In the lab, LaMg2 (Fd-3m) shows a density of 3.677 g/cm³ and a = 8.73 Å (C15).
Task: estimate the r²SCAN result for cubic Laves phase LaMg₂.
Answer: D_calc 3.664 g/cm³, mean nearest-neighbour (NN) spacing 3.288 Å, lattice parameter along the a axis 8.793 Å and Mg-site bond length averaged over the 6 nearest neighbours 3.109 Å

Task: estimate the r²SCAN result for ordered Hf₀.₅Zr₀.₅WGe (space group I4mm).
Answer: E_form -0.47 eV/atom

Q: What does GAM give for Ba₃Sr₃AsP₂Br₃ (space group Cm) (remark: doubtful)?
A: The hole effective mass m_h* harmonically averaged over directions is 2.638 m0.

Task: estimate the MACE-MPA-0 (machine-learned potential) result for Ba₂ScLiO₄ (space group P4/mmm).
Answer: min. optical phonon freq. at Γ (imag. as negative) 62.76 cm^-1